Formula; System; Functional; Remark; Initial-state Ga 1s binding-energy shift (relative to its element's mean in the defect-free film) [eV]; Initial-state Ga 1s binding-energy shift (relative to the same atom without the defect) [eV]
low-density amorphous InGaZnO₄ (5.24 g/cm³); "Ga atom (bonded to 4 O; 2.99 Å from the defect) at interstitial H (charge -1; as a hydroxyl; nearest metals Ga at 2.3 Å, Zn at 2.6 Å, Ga at 2.7 Å, Ga at 3.0 Å and In at 3.6 Å)"; r2SCAN; "not checked against measurements; a learned potential made the glass; metals trap two of the electrons, and in HSE06 such forms are almost never as stable as charge +1; without the cell's charged background, about 0.2 eV higher per unit of positive charge; with the core hole its sign may differ"; 0.06; 0.23
Ga₂O₃ in the amorphous phase; "Ga atom (bonded to 4 O; to 5 O without the defect; 2.30 Å from the defect) at an O vacancy holding one H (charge +1; as H on metal; the missing O was bonded to 4 Ga; nearest metals Ga at 1.8 Å, Ga at 2.1 Å, Ga at 2.2 Å, Ga at 2.3 Å and Ga at 3.4 Å)"; r2SCAN; "not checked against measurements; a learned potential made the glass; without the cell's charged background, about 0.2 eV higher per unit of positive charge; with the core hole its sign may differ"; 0.41; 0.35
amorphous In-Ga oxide (In:Ga = 2:1); "Ga atom (neighbours O at 1.83, 1.85, 1.88 and 1.88 Å; nearest metal Ga at 2.87 Å; 2.8 Å from the defect) at interstitial H (charge +1; as a hydroxyl; nearest metals Ga at 2.4 Å, In at 2.7 Å, Ga at 2.8 Å, Ga at 3.0 Å and In at 3.2 Å)"; r2SCAN; "not checked against measurements; a learned potential made the glass; without the cell's charged background, about 0.2 eV higher per unit of positive charge; with the core hole its sign may differ"; 0.13; 0.17
amorphous multicomponent oxide with In, Ga and Zn cations in a mole ratio of 1:3:2; "Ga atom (bonded to 4 O; 3.50 Å from the defect) at an O vacancy holding one H (charge +1; as H on metal; the missing O was bonded to 1 In, 1 Ga and 2 Zn; nearest metals Ga at 1.7 Å, Zn at 2.1 Å, Zn at 2.3 Å, In at 2.8 Å and Ga at 3.5 Å)"; r2SCAN; "not checked against measurements; a learned potential made the glass; without the cell's charged background, about 0.2 eV higher per unit of positive charge; with the core hole its sign may differ"; 0.38; 0.12
a-GaZnO (Ga:Zn = 1:1); "Ga atom (bonded to 4 O; 3.55 Å from the defect) at an O vacancy (charge +2; the missing O was bonded to 1 Ga and 3 Zn; nearest metals Ga at 2.5 Å, Zn at 2.6 Å, Zn at 2.7 Å, Zn at 2.8 Å and Ga at 3.6 Å)"; r2SCAN; "not checked against measurements; a learned potential made the glass; includes a lasting rearrangement of the glass; without the cell's charged background, about 0.2 eV higher per unit of positive charge; with the core hole its sign may differ"; 0.32; 0.32
amorphous multicomponent oxide with In, Ga and Zn cations in a mole ratio of 4:1:1; "Ga atom (neighbours O at 1.89, 1.93, 1.94 and 2.05 Å; H at 1.63 Å; nearest metal Zn at 3.18 Å; 1.63 Å from the defect) at an O vacancy holding one H (charge -1; as H on metal; the missing O was bonded to 2 In and 2 Ga; nearest metals Ga at 1.8 Å, Ga at 2.2 Å, In at 2.3 Å, In at 2.3 Å and Ga at 3.4 Å)"; r2SCAN; "not checked against measurements; a learned potential made the glass; the structure isn't a minimum in HSE06; it may ionize in a larger cell; metals trap two of the electrons, and in HSE06 such forms are almost never as stable as charge +1; without the cell's charged background, about 0.2 eV higher per unit of positive charge; with the core hole its sign may differ"; 0.16; 0.18
a-InGaO (In:Ga = 1:5); "Ga atom (bonded to 6 O; 3.71 Å from the defect) at an O vacancy (charge +2; the missing O was bonded to 2 In and 2 Ga; nearest metals Ga at 2.0 Å, In at 2.4 Å, In at 3.0 Å, Ga at 3.1 Å and In at 3.3 Å)"; r2SCAN; "not checked against measurements; a learned potential made the glass; includes a lasting rearrangement of the glass; without the cell's charged background, about 0.2 eV higher per unit of positive charge; with the core hole its sign may differ"; 0.05; 0.12
amorphous multicomponent oxide with In, Ga and Zn cations in a mole ratio of 1:1:4; "Ga atom (bonded to 4 O; 2.85 Å from the defect) at interstitial H (charge -1; as a hydroxyl; nearest metals Zn at 2.4 Å, Zn at 2.5 Å, Ga at 2.5 Å, Ga at 2.8 Å and In at 3.2 Å)"; r2SCAN; "not checked against measurements; a learned potential made the glass; it may ionize in a larger cell; metals trap two of the electrons, and in HSE06 such forms are almost never as stable as charge +1; includes a lasting rearrangement of the glass; without the cell's charged background, about 0.2 eV higher per unit of positive charge; with the core hole its sign may differ"; -0.26; 0.01
amorphous multicomponent oxide with In, Ga and Zn cations in a mole ratio of 2:3:1; "Ga atom (bonded to 4 O; 3.91 Å from the defect) at an O vacancy holding two H (charge +2; as one H on metal and a hydroxyl; the missing O was bonded to 2 In, 1 Ga and 1 Zn; nearest metals Ga at 1.8 Å, In at 2.2 Å, Zn at 2.5 Å, In at 2.5 Å and In at 3.6 Å)"; r2SCAN; "not checked against measurements; a learned potential made the glass; without the cell's charged background, about 0.2 eV higher per unit of positive charge; with the core hole its sign may differ"; -0.29; 0.03
a-GaZnO (Ga:Zn = 5:1); "Ga atom (bonded to 5 O; 2.56 Å from the defect) at interstitial H (charge +1; as a hydroxyl; nearest metals Ga at 2.5 Å, Ga at 2.5 Å, Zn at 2.5 Å, Zn at 2.5 Å and Ga at 2.6 Å)"; r2SCAN; "not checked against measurements; a learned potential made the glass; includes a lasting rearrangement of the glass; without the cell's charged background, about 0.2 eV higher per unit of positive charge; with the core hole its sign may differ"; 0.13; 0.18